DFT results

| Formula | Symmetry | System | Theory | Remark | Defect formation energy [eV] |
|---|---|---|---|---|---|
| rhombohedral Ga6InP7 | R3m | neutral point defect V(Ga) (site 5 of 6), 42-atom simulation cell, with respect to the elemental phases | DFT-PBEsol | doubtful | 4.3 |
| cubic Cs4F3H | Pm-3m | neutral point defect V(Cs) (next to 6 F), 32-atom simulation cell, with respect to the elemental phases | r2SCAN+rVV10 | - | 3.9 |
| W3Ge | Pm-3n | neutral W-on-Ge antisite, 32-atom cell, W-rich | DFT-r2SCAN | - | 0.8 |
| trigonal C2N3Ta4W | P3m1 | neutral point defect N(C) (next to 6 Ta), 40-atom simulation cell, with respect to the elemental phases | DFT-HSE06 | doubtful: it includes the strain energy of another functional's geometry | -2.0 |
| orthorhombic ordered ZnS0.125Se0.125Te0.75 | Pmm2 | neutral point defect Te(Zn) (next to 1 S, 1 Se and 2 Te), 32-atom simulation cell, with respect to the elemental phases | DFT-r2SCAN | - | 3.2 |
| tetragonal Mo5Pt2Ti | P-4m2 | neutral point defect V(Ti), 32-atom simulation cell, with respect to the elemental phases | MS1 | doubtful: it includes the strain energy of another functional's geometry | 3.6 |
| tetragonal CuIrO4 | I4_1md | neutral point defect V(O) (next to 1 Cu and 2 Ir), 24-atom simulation cell, with respect to the elemental phases | DFT-r2SCAN | - | 2.9 |
| tetragonal Ga2Se3 | I4_1md | neutral point defect Se(Ga), Ga-rich limit, 40-atom supercell | DFT-r2SCAN | - | 4.5 |
| orthorhombic CuGe2Mn2 | Pmma | neutral point defect Cu(i), 30-atom simulation cell, with respect to the elemental phases | BEEF-vdW | doubtful: it includes the strain energy of another functional's geometry | 0.4 |
| orthorhombic CoCrHf | Amm2 | neutral point defect V(Hf) (next to 5 Co, 7 Cr and 4 Hf), 36-atom simulation cell, with respect to the elemental phases | PET-OMat-S (machine-learned potential) | - | 3.4 |
| Hf2Pt3S7Se3 | - | neutral Pt-on-Hf antisite (next to 1 S and 5 Se) in a sheet, 30-atom cell, from the pure elements | DFT-PBEsol | - | 3.1 |
| tetragonal CoNbRu5Ta | P4/mmm | neutral point defect V(Ru) (next to 4 Nb and 8 Ru), 32-atom simulation cell, with respect to the elemental phases | DFT-PBEsol | - | 2.5 |
| tetragonal CuPt2Zn | P4/mmm | neutral point defect Zn(Pt), 32-atom simulation cell, with respect to the elemental phases | DFT (LDA) | - | -0.2 |
| monoclinic ordered In0.5Ga0.375Al0.125As | Pm | neutral point defect V(Ga) (site 1 of 3), 32-atom simulation cell, with respect to the elemental phases | SOGGA | doubtful: it includes the strain energy of another functional's geometry | 3.2 |
| rhombohedral AlHf2N | R-3m | neutral point defect Al(i), 28-atom simulation cell, with respect to the elemental phases | DFT-r2SCAN | - | 2.4 |
| hexagonal LaNiP2Sc | P6_3mc | neutral point defect V(La), 30-atom simulation cell, with respect to the elemental phases | DFT-r2SCAN | - | 5.5 |